Simulation summary

At the r2SCAN+rVV10 level, H2 adsorbed on a-HfO<sub>2</sub> (6.7 OH/nm²) bearing O-Ru(EtCp)* formed by O-H* + Ru(EtCp)(dmpd) → O-Ru(EtCp)* + Hdmpd (1.19 nm² surface unit cell) (remark: not checked against measurements; one patch of a glass that a learned potential made; the reference surface relaxed to a lower form) shows an adsorption energy for molecular (undissociated) adsorption, negative if favorable of -0.24 eV. At the rev-vdW-DF2//r2SCAN+rVV10 level, bis(cyclopentadienyl)cobalt adsorbed on a full inhibitor layer of bis(dimethylamino)dimethylsilane (bound by SiMe2(NMe2)2 → SiC6H17N2* + ½ H2; 1.9 per nm²) on bare Ru(0001) slab (1.57 nm² surface unit cell) (remark: not checked against measurements) shows an adsorption energy for molecular (undissociated) adsorption, negative if favorable of -0.64 eV. According to r2SCAN+rVV10, tetrakis(dimethylamido)hafnium adsorbed on a full inhibitor layer of (dimethylamino)dimethyl(octyl)silane (bound by SiMe2(nOct)(NMe2) + H* → SiC10H23* + C2H7N; 2.8 per nm²) on amorphous SiO<sub>2</sub> with 4.1 OH/nm² (1.45 nm² surface unit cell) (remark: not checked against measurements; one patch of a glass that a learned potential made; the slab has a lower form) has an adsorption energy for molecular (undissociated) adsorption, negative if favorable of -1.02 eV. According to optB88-vdW//r2SCAN+rVV10, ZrCl4 adsorbed on a full inhibitor layer of butanethiol (bound by BuSH → C4H9S* + ½ H2; 6.1 per nm²), less one molecule per cell, on bare W(110) slab (1.48 nm² surface unit cell) (remark: not checked against measurements; it binds more strongly between the inhibitors; the reference layer relaxed to a lower form) has an adsorption energy for molecular (undissociated) adsorption, negative if favorable of -0.63 eV. According to optB88-vdW//r2SCAN+rVV10, Mo(CO)6 adsorbed on a full inhibitor layer of ethanethiol (bound by EtSH → C2H5S* + ½ H2; 5.0 per nm²) on clean (100) surface of TiN (1.78 nm² surface unit cell) (remark: not checked against measurements; its electronic state is in doubt) has an adsorption energy for molecular (undissociated) adsorption, negative if favorable of -0.52 eV. At the optB88-vdW//r2SCAN+rVV10 level, bis(cyclopentadienyl)dimethylhafnium adsorbed on a full inhibitor layer of acetylacetone (enol) (bound by Hacac → C5H7O2* + ½ H2; 2.7 per nm²), less one molecule per cell, on bare Cu(111) slab (1.48 nm² surface unit cell) (remark: not checked against measurements) shows an adsorption energy for molecular (undissociated) adsorption, negative if favorable of -1.14 eV.